First-principles data

Calculations on La2MoSiO8 in P21/c, no. 14 with r2SCAN yield a u_rms(Si) along a at 298 K of 0.072 Å, an rms displacement of Si along the b axis at 298 K of 0.074 Å, an rms vibrational amplitude of silicon in the c direction at 298 K of 0.065 Å, a u_rms(O) along a at 298 K of 0.101 Å, an rms displacement of O along the b axis at 298 K of 0.100 Å and an rms vibrational amplitude of oxygen in the c direction at 298 K of 0.099 Å.
Calculations on Sr4N2S in Cmcm, no. 63 with r2SCAN yield a u_rms(S) along a at 298 K of 0.093 Å, an rms displacement of S along the b axis at 298 K of 0.106 Å and an rms vibrational amplitude of sulfur in the c direction at 298 K of 0.124 Å.
Calculations on K2NaBP2 in C2/m, no. 12 with r2SCAN+rVV10 yield a u_rms(K) along a at 298 K of 0.188 Å, an rms displacement of K along the b axis at 298 K of 0.152 Å, an rms vibrational amplitude of potassium in the c direction at 298 K of 0.160 Å, a u_rms(Na) along a at 298 K of 0.166 Å, an rms displacement of Na along the b axis at 298 K of 0.161 Å and an rms vibrational amplitude of sodium in the c direction at 298 K of 0.171 Å.
Calculations on RaNb2O6 in P21/c with r2SCAN yield a u_rms(Ra) along a at 298 K of 0.070 Å, an rms displacement of Ra along the b axis at 298 K of 0.093 Å, an rms vibrational amplitude of radium in the c direction at 298 K of 0.148 Å, a u_rms(Nb) along a at 298 K of 0.059 Å, an rms displacement of Nb along the b axis at 298 K of 0.065 Å and an rms vibrational amplitude of niobium in the c direction at 298 K of 0.065 Å.
With r2SCAN, we obtain for Sr2GeO4 in P21/c a u_rms(O) along a at 298 K of 0.104 Å, an rms displacement of O along the b axis at 298 K of 0.099 Å and an rms vibrational amplitude of oxygen in the c direction at 298 K of 0.108 Å.
With r2SCAN, we obtain for SrGd2O4 in Pnma a u_rms(O) along a at 298 K of 0.094 Å, an rms displacement of O along the b axis at 298 K of 0.080 Å and an rms vibrational amplitude of oxygen in the c direction at 298 K of 0.086 Å.
Calculations on KSb2 in C2/m, no. 12 with r2SCAN+rVV10 yield a u_rms(K) along a at 298 K of 0.173 Å, an rms displacement of K along the b axis at 298 K of 0.181 Å, an rms vibrational amplitude of potassium in the c direction at 298 K of 0.157 Å, a u_rms(Sb) along a at 298 K of 0.139 Å, an rms displacement of Sb along the b axis at 298 K of 0.121 Å and an rms vibrational amplitude of antimony in the c direction at 298 K of 0.143 Å.
With r2SCAN+U, we obtain for Y2MnF8 in C2/m, no. 12 a u_rms(Y) along a at 298 K of 0.082 Å, an rms displacement of Y along the b axis at 298 K of 0.063 Å, an rms vibrational amplitude of yttrium in the c direction at 298 K of 0.071 Å, a u_rms(Mn) along a at 298 K of 0.142 Å, an rms displacement of Mn along the b axis at 298 K of 0.081 Å and an rms vibrational amplitude of manganese in the c direction at 298 K of 0.092 Å.